DFT results

hydrolytic Si–O bond cleavage in the hafnium silicate cluster SiF3-OHf(OH)3 with aqueous H3O⁺ as the acid, 3 further explicit waters, etchant at 1 mol/L, associative path / LC-ωPBE-D3(BJ)/SMD//B3LYP-D4 (remark: this method missed its lab check; the metal has fewer neighbors than in many solids, so may react far more easily than its film; the metal may hold too few waters; forms with a further bridge, which can be much lower, were left out) / ΔG‡ at 25 °C (maximum rise in G from the reactants or any prior minimum) 41.0 kJ/mol / log10 of the pseudo-first-order Eyring rate constant per bond in s⁻¹ at 25 °C and 1 mol/L etchant 5.6
aqueous cleavage of the Si-Si bond of SiH2-SiH2 in the ring SiH2(SiH2)4 (a cluster model of amorphous silicon) by HF, 3 further explicit waters, etchant at 1 mol/L, direct path with no adduct / PBE0-D3(BJ)/SMD//B3LYP-D4 (remark: this method missed its lab check) / ΔG‡ at 25 °C (maximum rise in G from the reactants or any prior minimum) 108.0 kJ/mol / log10 of the pseudo-first-order Eyring rate constant per bond in s⁻¹ at 25 °C and 1 mol/L etchant -6.1
OH⁻ attack on an In(OH)F(H2O)-NHIn(OH)2(H2O) cluster representing InN with In–N bond rupture in aqueous medium, 3 further explicit waters, etchant at 1 mol/L, hydrolysis / ωB97M-V/SMD//B3LYP-D4 (remark: this method missed its lab check; the metal has fewer neighbors than in many solids, so may react far more easily than its film; the metal may hold too few waters; ωB97M-V's barriers on metals are below measured ones; forms with a further bridge, which can be much lower, were left out) / ΔG‡ at 25 °C (maximum rise in G from the reactants or any prior minimum) 67.2 kJ/mol / log10 of the pseudo-first-order Eyring rate constant per bond in s⁻¹ at 25 °C and 1 mol/L etchant 1.0
acid hydrolysis of the Si-O bond of Si(CH2CH2CF3)(OH)2-OSiH3 by H3O⁺ in water (cluster model of a low-k film or silane monolayer), 3 further explicit waters, etchant at 1 mol/L, associative path / LC-ωPBE-D3(BJ)/SMD//B3LYP-D4 (remark: this method missed its lab check; probably too high, as the hydronium must stay beside the bond) / ΔG‡ at 25 °C (maximum rise in G from the reactants or any prior minimum) 97.9 kJ/mol / log10 of the pseudo-first-order Eyring rate constant per bond in s⁻¹ at 25 °C and 1 mol/L etchant -4.4
oxidation of SiH3-H at the Si-H bond by aqueous H2O2 in the presence of HCl, 3 further explicit waters, etchant at 1 mol/L, its parts already together, one-step oxidation / LC-ωPBE-D3(BJ)/SMD//B3LYP-D4 (remark: this method missed its lab check) / ΔG‡ at 25 °C (maximum rise in G from the reactants or any prior minimum) 166.2 kJ/mol / log10(k_Eyring/s⁻¹) per bond at 25 °C with 1 mol/L pre-associated etchant -16.3
Zn–O bond scission in Zn(OH)(H2O)2–OSn(OH)3 by the HF2⁻ ion in water (cluster model of In-, Ga-, Zn- or Sn-based oxides like IGZO or ITO), 3 further explicit waters, etchant at 1 mol/L, a path on which the metal first binds the new group / ωB97M-V/SMD//B3LYP-D4 (remark: this method missed its lab check; the metal has fewer neighbors than in many solids, so may react far more easily than its film; the metal may hold too few waters; ωB97M-V's barriers on metals are below measured ones; forms with a further bridge, which can be much lower, were left out) / ΔG‡ at 25 °C (maximum rise in G from the reactants or any prior minimum) 39.4 kJ/mol / log10 of the pseudo-first-order Eyring rate constant per bond in s⁻¹ at 25 °C and 1 mol/L etchant 5.9
aqueous cleavage of the Si-O bond of Si(OH)-O at a corner of the cube Si8O12, whose other corners bear H (a cluster model of SiO2) by F⁻, 3 further explicit waters, etchant at 1 mol/L, associative path / LC-ωPBE-D3(BJ)/SMD//B3LYP-D4 (remark: this method missed its lab check) / ΔG‡ at 25 °C (maximum rise in G from the reactants or any prior minimum) 73.2 kJ/mol / log10 of the pseudo-first-order Eyring rate constant per bond in s⁻¹ at 25 °C and 1 mol/L etchant 0.0
aqueous cleavage of the Si-O bond of the silicon oxynitride cluster model Si(NH2)2(OH)-OSiH3 by HF with H3PO4, 3 further explicit waters, etchant at 1 mol/L, its parts already together, an alternative to the lowest path found, associative path / PBE0-D3(BJ)/SMD//B3LYP-D4 (remark: this method missed its lab check) / ΔG‡ at 25 °C (maximum rise in G from the reactants or any prior minimum) 64.6 kJ/mol
the aqueous cleavage of the Si-C bond of Si(OH)3-CH3 (a cluster model of a low-k organosilicate) by water, 2 further explicit waters, in pure water, an alternative to the lowest path found, dissociative path / ωB97M-V/SMD//B3LYP-D4 (remark: this method missed its lab check; rough, as a constrained structure stands in for a saddle) / ΔG‡ at 25 °C (maximum rise in G from the reactants or any prior minimum) 218.3 kJ/mol
the aqueous cleavage of the Ge-Ge bond of GeH2-Ge on an edge of a ten-atom cage cut from germanium and capped with H, as on a (100) face (a cluster model of germanium) by water, 3 further explicit waters, in pure water, an alternative to the lowest path found, direct path with no adduct / LC-ωPBE-D3(BJ)/SMD//B3LYP-D4 (remark: this method missed its lab check; rough, as a constrained structure stands in for a saddle; ωB97M-V's barriers for Ge and SiGe are far above those from measured etch rates) / ΔG‡ at 25 °C (maximum rise in G from the reactants or any prior minimum) 193.4 kJ/mol
breaking of the germanium-germanium bond in GeH2(GeH3)-GeH3 (a molecular model of germanium) by the HF2⁻ ion in water, 1 further explicit water, etchant at 1 mol/L, direct path with no adduct / ωB97M-V/SMD//B3LYP-D4 (remark: this method missed its lab check; a lower path may exist; with so few waters the barrier may be far off; ωB97M-V's barriers for Ge and SiGe are far above those from measured etch rates) / ΔG‡ at 25 °C (maximum rise in G from the reactants or any prior minimum) 141.0 kJ/mol / log10 of the pseudo-first-order Eyring rate constant per bond in s⁻¹ at 25 °C and 1 mol/L etchant -11.9 / log k2 (Eyring, per bond, k2 in M⁻¹ s⁻¹, 25 °C, infinite dilution) -11.9
the aqueous cleavage of the In-O bond of In(OH)2(H2O)-OSn(OH)3 (a cluster model of an oxide of In, Ga, Zn or Sn, such as IGZO or ITO) by HF2⁻, 3 further explicit waters, etchant at 1 mol/L, a path on which the metal first binds the new group / ωB97M-V/SMD//B3LYP-D4 (remark: this method missed its lab check; the metal has fewer neighbors than in many solids, so may react far more easily than its film; the metal may hold too few waters; ωB97M-V's barriers on metals are below measured ones; forms with a further bridge, which can be much lower, were left out) / ΔG‡ at 25 °C (maximum rise in G from the reactants or any prior minimum) 53.7 kJ/mol / log10 of the pseudo-first-order Eyring rate constant per bond in s⁻¹ at 25 °C and 1 mol/L etchant 3.4
H3PO4-induced splitting of the Si–N bond in a water-solvated silicon nitride cluster (Si(NHSiH3)2(NH2)-NH2), 3 further explicit waters, etchant at 1 mol/L, an alternative to the lowest path found, associative path / ωB97M-V/SMD//B3LYP-D4 (remark: this method missed its lab check; ωB97M-V's Si-N barriers are far below those from measured etch rates) / ΔG‡ at 25 °C (maximum rise in G from the reactants or any prior minimum) 18.3 kJ/mol
Si-N hydrolysis at Si(NH2)2-NH in the silicon nitride model ring Si(NH2)2NH(SiH2NH)3 (aq), 3 further explicit waters, in pure water, associative path / ωB97M-V/C-PCM//B3LYP-D4 (remark: this method missed its lab check; ωB97M-V's Si-N barriers are far below those from measured etch rates) / ΔG‡ at 25 °C (maximum rise in G from the reactants or any prior minimum) 87.9 kJ/mol / decadic logarithm of the Eyring–Polanyi rate per bond in s⁻¹ at 25 °C in neat water -2.6
aqueous Ge(OH)3-OGe(OH)3 + H3PO4 reaction (Ge–O cleavage, GeO2 cluster model), 2 further explicit waters, etchant at 1 mol/L, an alternative to the lowest path found, associative path / ωB97M-V/C-PCM//B3LYP-D4 (remark: this method missed its lab check) / ΔG‡ at 25 °C (maximum rise in G from the reactants or any prior minimum) 46.9 kJ/mol
the aqueous cleavage of the Si-O bond of Si(CH3)F2-OSiH3 (a cluster model of a low-k organosilicate) by HF with H3O⁺, 3 further explicit waters, etchant at 1 mol/L, its parts already together, associative path / LC-ωPBE-D3(BJ)/SMD//B3LYP-D4 (remark: this method missed its lab check) / ΔG‡ at 25 °C (maximum rise in G from the reactants or any prior minimum) 69.7 kJ/mol / log10(k_Eyring/s⁻¹) per bond at 25 °C with 1 mol/L pre-associated etchant 0.6
OH⁻-induced Si–N bond scission at the SiF2-NH unit of the silicon nitride model ring SiF2NH(SiH2NH)3 in water, 3 further explicit waters, etchant at 1 mol/L, associative path / PBE0-D3(BJ)/SMD//B3LYP-D4 (remark: this method missed its lab check; ωB97M-V's Si-N barriers are far below those from measured etch rates) / ΔG‡ at 25 °C (maximum rise in G from the reactants or any prior minimum) 54.6 kJ/mol / log10 of the pseudo-first-order Eyring rate constant per bond in s⁻¹ at 25 °C and 1 mol/L etchant 3.2
aqueous SiF3-N(CH3)SiH3 + H3PO4 reaction (Si–N cleavage, SiCN cluster model), 3 further explicit waters, etchant at 1 mol/L, an alternative to the lowest path found, associative path / PBE0-D3(BJ)/SMD//B3LYP-D4 (remark: this method missed its lab check; rough, as a constrained structure stands in for a saddle; ωB97M-V's Si-N barriers are far below those from measured etch rates) / ΔG‡ at 25 °C (maximum rise in G from the reactants or any prior minimum) 38.9 kJ/mol
the aqueous cleavage of the Si-O bond of SiH3-OH by acid hydrolysis with H3O⁺, 3 further explicit waters, etchant at 1 mol/L, associative path / LC-ωPBE-D3(BJ)/SMD//B3LYP-D4 (remark: this method missed its lab check; probably too high, as the hydronium must stay beside the bond) / ΔG‡ at 25 °C (maximum rise in G from the reactants or any prior minimum) 49.0 kJ/mol / log10 of the pseudo-first-order Eyring rate constant per bond in s⁻¹ at 25 °C and 1 mol/L etchant 4.2
Si-H bond oxidation by H2O2 with HF in aqueous solution, Si(GeH3)3-H cluster model of SiGe, 3 further explicit waters, etchant at 1 mol/L, its parts already together, one-step oxidation / r2SCAN-D4/SMD//B3LYP-D4 (remark: this method missed its lab check) / ΔG‡ at 25 °C (maximum rise in G from the reactants or any prior minimum) 103.0 kJ/mol / log10(k_Eyring/s⁻¹) per bond at 25 °C with 1 mol/L pre-associated etchant -5.3
wet-etch reaction in which aqueous H3PO4 cleaves the P-O bond of PO(OH)2-OPO(OH)2 (a molecular model of phosphosilicate glass), 3 further explicit waters, etchant at 1 mol/L, associative path / ωB97M-V/SMD//B3LYP-D4 (remark: this method missed its lab check) / ΔG‡ at 25 °C (maximum rise in G from the reactants or any prior minimum) 102.6 kJ/mol / log10 of the pseudo-first-order Eyring rate constant per bond in s⁻¹ at 25 °C and 1 mol/L etchant -5.2 / log k2 (Eyring, per bond, k2 in M⁻¹ s⁻¹, 25 °C, infinite dilution) -1.4
aqueous AlCl2(H2O)-PH2 + HF reaction (Al–P cleavage, AlP cluster model), 3 further explicit waters, etchant at 1 mol/L, a path on which the metal first binds the new group / r2SCAN-D4/SMD//B3LYP-D4 (remark: this method missed its lab check; the metal has fewer neighbors than in many solids, so may react far more easily than its film; the metal may hold too few waters; ωB97M-V's barriers on metals are below measured ones) / ΔG‡ at 25 °C (maximum rise in G from the reactants or any prior minimum) 57.1 kJ/mol / log10 of the pseudo-first-order Eyring rate constant per bond in s⁻¹ at 25 °C and 1 mol/L etchant 2.8
H3PO4-assisted aqueous-phase reaction GeH(GeH3)(OH)-GeH3 + H2O (Ge–Ge cleavage, Ge cluster model), 3 further explicit waters, etchant at 1 mol/L, an alternative to the lowest path found, direct path with no adduct / ωB97M-V/SMD//B3LYP-D4 (remark: this method missed its lab check; the vibrations don't confirm a saddle; ωB97M-V's barriers for Ge and SiGe are far above those from measured etch rates) / ΔG‡ at 25 °C (maximum rise in G from the reactants or any prior minimum) 153.2 kJ/mol
the aqueous cleavage of the Ga-O bond of GaF2(H2O)-OGa(OH)2(H2O) (a cluster model of Ga2O3) by HF with H3O⁺, 3 further explicit waters, etchant at 1 mol/L, its parts already together, a path on which the metal first binds the new group / r2SCAN-D4/SMD//B3LYP-D4 (remark: this method missed its lab check; the metal has fewer neighbors than in many solids, so may react far more easily than its film; the metal may hold too few waters; ωB97M-V's barriers on metals are below measured ones; forms with a further bridge, which can be much lower, were left out) / ΔG‡ at 25 °C (maximum rise in G from the reactants or any prior minimum) 45.9 kJ/mol / log10(k_Eyring/s⁻¹) per bond at 25 °C with 1 mol/L pre-associated etchant 4.8